Computed values

r2SCAN meta-GGA predicts that La4Zn2In (space group R-3m) has a mean Bader basin volume (La) of 29.2 Å³, a mean Bader basin volume (Zn) of 29.7 Å³ and a mean Bader basin volume (In) of 32.4 Å³.
r2SCAN meta-GGA gives AgKF3 (space group Pnma) an electron mass (along b) of 0.41 m_e, an electron mass (along a) of 3.5 m_e and an electron mass (along c) of 3.5 m_e.
r2SCAN+rVV10 shifted to the HSE06 gap gives Cs3TlSe3 (space group C2/m) a refractive index at long wavelengths of 2.12, an electronic permittivity of 4.51, a refractive index at 589 nm of 2.32, a birefringence at long wavelengths of 0.141, a birefringence at 589 nm of 0.203 and an onset of direct absorption at 1 per μm of 2.52 eV.
r2SCAN+rVV10 gives Li2AgSbBr6 (space group R3) an electrons per atom (filled shells, Ag 4d) of 9.9, a band centre from the valence band top (filled shells, Ag 4d) of -2.27 eV, an electrons per atom (filled shells, Sb 5s) of 2.0, a band centre from the valence band top (filled shells, Sb 5s) of -7.85 eV, an electrons per atom (filled shells, Sb 5p) of 2.1 and an electrons per atom (filled shells, Br 4p) of 5.5.
r2SCAN+rVV10 predicts that Ni2LaBaSb2 (space group P-3m1) has an absorption of a small sphere in water (400 to 700 nm) of 20 μm²/μm³ and an absorption of a small sphere in water (700 to 1350 nm) of 8.5 μm²/μm³.
r2SCAN+rVV10 predicts that C16H16Br2O4S2 (space group C2/c) has an electrons per atom (filled shells, S 3p) of 3.7, a band centre from the valence band top (filled shells, S 3p) of -3.48 eV, an electrons per atom (filled shells, Br 4p) of 5.0 and a band centre from the valence band top (filled shells, Br 4p) of -2.73 eV.
r2SCAN meta-GGA gives AlCrSc2C (space group P4/mmm) a plasma frequency of 2.25 eV, a rms Fermi velocity of 3.51 ×10⁵ m/s, a resistivity times mean free path of 36.1 ×10⁻¹⁶ Ω m², a lowest plasma frequency of 2.02 eV, a highest plasma frequency of 2.36 eV and a resistivity times mean free path along best axis of 33.0 ×10⁻¹⁶ Ω m².
r2SCAN meta-GGA predicts that Sn2InMg (space group P4/mmm) has a resistivity times mean free path along worst axis of 10.0 ×10⁻¹⁶ Ω m².